compound; space group; system; functional; remark; result
PdSi(0 0 1); No. 62; MnP-type structure, axes b < a < c, 18.4 Å slab, with a stepped cut in a cell of 6.56 × 6.56 Å at 116°, for the Pd atom 0.98 Å below the outermost atom; DFT (r2SCAN); -; "Bader charge -0.68 e; d_min(Pd-Si) 2.389 Å"
AlN; P63mc; (01-12) surface, wurtzite structure, 18.3 Å slab, with a stepped cut in a cell of 6.21 × 7.96 Å at 67°, on one of the slab's two faces, for the Al atom 0.08 Å below the outermost atom; DFT (r2SCAN); may depend on the slab's thickness; "Bader charge 2.34 e; d_min(Al-N) 1.769 Å"